Simulation summary

SrAu4Te in F-43m was studied in r²SCAN, where its ΔHf equals -0.51 eV atom⁻¹. Within r²SCAN, monoclinic RbAg(SO₄)₂ in C2/m is found to have a ΔHf of -1.32 eV atom⁻¹. monoclinic CsHSO₄ was studied in r²SCAN, where its ΔHf equals -1.67 eV atom⁻¹. As measured, CsHSO4 (P21/c) has a formation enthalpy of -1145 kJ/mol, or -1.695 eV/atom (298 K). Within r²SCAN, TiPt2Zn2Ga in Pmc21 is found to have a ΔHf of -0.63 eV atom⁻¹. Within r²SCAN, orthorhombic Li₅Hg₃ in Cmmm is found to have a ΔHf of -0.34 eV atom⁻¹. Within r²SCAN+rVV10, Zr2VTe6 in C2/m is found to have a ΔHf of -0.83 eV atom⁻¹. monoclinic Sc₂Pt₂Si in C2/c was studied in r²SCAN, where its ΔHf equals -1.20 eV atom⁻¹. FeNi12Pt3 in P4/mmm was studied in r²SCAN, where its ΔHf equals -0.09 eV atom⁻¹. Within r²SCAN, rhombohedral Sc₂Pt₃Al in R-3m is found to have a ΔHf of -1.22 eV atom⁻¹. monoclinic C₇H₅Br₂O₂Re in P2₁/m was studied in r²SCAN+rVV10, where its ΔHf equals -0.26 eV atom⁻¹. Ag5TeO6 in C2/m was studied in r²SCAN, where its ΔHf equals -0.48 eV atom⁻¹. Within r²SCAN+rVV10, NaAgBiBr5 in C2/c is found to have a ΔHf of -0.92 eV atom⁻¹. Within r²SCAN, ErPd2Sn in Fm-3m is found to have a ΔHf of -0.93 eV atom⁻¹. monoclinic C₉H₁₁AlN₂ in C2/m was studied in r²SCAN+rVV10, where its ΔHf equals -0.10 eV atom⁻¹. Within r²SCAN, tetragonal Tb₂O(SeO₃)₂ in P4₂/ncm is found to have a ΔHf of -2.35 eV atom⁻¹. Within r²SCAN, trigonal InAlTeO₆ in P-31c is found to have a ΔHf of -1.97 eV atom⁻¹. orthorhombic PaP₂O₇ in P2₁2₁2₁ was studied in r²SCAN, where its ΔHf equals -2.86 eV atom⁻¹. Within r²SCAN+U, triclinic Na₄VO₄ in P-1 is found to have a ΔHf of -2.05 eV atom⁻¹. triclinic Li₅Cr₂V₅O₁₂ in P1 was studied in r²SCAN+U, where its ΔHf equals -2.39 eV atom⁻¹. Within r²SCAN, monoclinic Sc₂Ti₄Si₃N₃ in C2/c is found to have a ΔHf of -1.34 eV atom⁻¹. Within r²SCAN+rVV10, Tl3RuBr6 in P21/c is found to have a ΔHf of -0.71 eV atom⁻¹. monoclinic Rb₂KPbF₈ in P2/m was studied in r²SCAN, where its ΔHf equals -2.44 eV atom⁻¹. Within r²SCAN+rVV10, SrGa2Br6 in R3 is found to have a ΔHf of -1.36 eV atom⁻¹. Within r²SCAN+U, NdMn2O5 in Pbam is found to have a ΔHf of -2.62 eV atom⁻¹.